DFT results

HSE06 predicts that KY₃Ag₂Se₆ [#12] has a calculated E_g^dir of 2.83 eV and a calculated E_g^SOC of 2.43 eV.

r2SCAN+rVV10 predicts that C₄H₁₆As₂N₂O₈ [#14] has a calculated E_g^dir of 5.14 eV.

HSE06 gives BaCo₂(PO₄)₂ [#14] a calculated E_g^dir of 5.06 eV.

HSE06 gives Fr₂TeS₂ [#36] a calculated E_g^dir of 2.14 eV, a calculated E_g^SOC of 2.07 eV and a calculated minimum vertical band gap in the presence of SOC of 2.10 eV.

HSE06 gives K3Ce(PO4)2 [P21/m] a calculated E_g^dir of 4.86 eV.

HSE06 predicts that Na₂BaBr₄ [#63] has a calculated E_g^dir of 5.46 eV, a calculated E_g^SOC of 5.12 eV and a calculated minimum vertical band gap in the presence of SOC of 5.35 eV.

HSE06 gives KTl2OsBr8 [P2/m] a calculated E_g^dir of 0.35 eV.

HSE06 gives Eu₃SbO₇ [#63] a calculated E_g^dir of 2.83 eV.

HSE06 predicts that BaCaFeF7 [P2/c] has a calculated E_g^dir of 5.27 eV.

GW (G0W0 from r2SCAN) predicts that SnGeO4 [I41md] has a calculated E_g^dir of 3.58 eV, a renormalisation factor Z at the valence-band maximum of 0.78, a QP weight at the CBM of 0.84, a calculated E_g^SOC of 3.59 eV and a calculated minimum vertical band gap in the presence of SOC of 3.59 eV.

HSE06 predicts that KTa₃O₆(TeO₃)₂ [#57] has a calculated E_g^dir of 4.50 eV, a calculated E_g^SOC of 4.33 eV and a calculated minimum vertical band gap in the presence of SOC of 4.49 eV.

HSE06 predicts that GdMoO₄Cl [#12] has a calculated E_g^dir of 4.27 eV.

HSE06 gives BaTi₄N₆ [#63] a calculated E_g^dir of 1.31 eV and a calculated E_g^SOC of 1.07 eV.

HSE06 predicts that Sr₃NiInO₆ [#15] has a calculated E_g^dir of 2.45 eV.

HSE06 gives CrUSe₃ [#62] a calculated E_g^dir of 0.36 eV.

GW (G0W0 from r2SCAN) gives InGaSeS2 [Cmc21] a calculated E_g^dir of 2.81 eV, a renormalisation factor Z at the valence-band maximum of 0.77, a QP weight at the CBM of 0.80, a calculated E_g^SOC of 2.64 eV and a calculated minimum vertical band gap in the presence of SOC of 2.76 eV.

HSE06 gives C₉H₁₄N₂O₆ [#4] a calculated E_g^dir of 5.75 eV and a calculated E_g^SOC of 5.75 eV.

HSE06 gives CsZnMoF₆ [#74] a calculated E_g^dir of 4.08 eV.

HSE06 gives sodalite-type Sr₄Al₆O₁₂(SO₄) [#217] a calculated E_g^dir of 6.13 eV and a calculated E_g^SOC of 6.13 eV.

HSE06 gives Ba2GeTe4 [Ama2] a calculated E_g^dir of 1.46 eV, a calculated E_g^SOC of 1.07 eV and a calculated minimum vertical band gap in the presence of SOC of 1.41 eV.

HSE06 gives TlCaMnCl6 [P-3] a calculated E_g^dir of 1.70 eV and a calculated E_g^SOC of 1.59 eV.

r2SCAN+rVV10 gives C₅H₃N₃O₂ [#14] a calculated E_g^dir of 3.27 eV.

HSE06 predicts that USnBr₆ [#2] has a calculated E_g^dir of 2.67 eV.

HSE06 gives BaSe2S [Cc] a calculated E_g^dir of 2.92 eV and a calculated E_g^SOC of 2.55 eV.

r2SCAN+rVV10 predicts that Rb2Er2TeS6 [C2/m] (remark: 4f levels left out) has a calculated E_g^dir of 2.72 eV.

HSE06 predicts that K2Zn(SO4)2·6H2O [P21/c] has a calculated E_g^dir of 6.93 eV and a calculated E_g^SOC of 6.93 eV.

r²SCAN predicts that Ag2Al2SnS6 [C2/m] has a calculated E_g^dir of 2.16 eV and a calculated E_g^SOC of 1.90 eV.

HSE06 gives FrAtBr₂ [#166] a calculated E_g^dir of 3.01 eV, a calculated E_g^SOC of 2.19 eV and a calculated minimum vertical band gap in the presence of SOC of 2.57 eV.

HSE06 gives C7HClKNO4 [P21/c] a calculated E_g^dir of 2.47 eV and a calculated E_g^SOC of 2.47 eV.

HSE06 predicts that Ba₂Ti₄O₉F₂ [#12] has a calculated E_g^dir of 4.27 eV and a calculated E_g^SOC of 4.11 eV.

r²SCAN predicts that Rb₂PaMoO₆ [#139] has a calculated E_g^dir of 0.48 eV and a calculated E_g^SOC of 0.46 eV.

HSE06 gives La₂YInO₆ [#14] a calculated E_g^dir of 5.99 eV and a calculated E_g^SOC of 5.68 eV.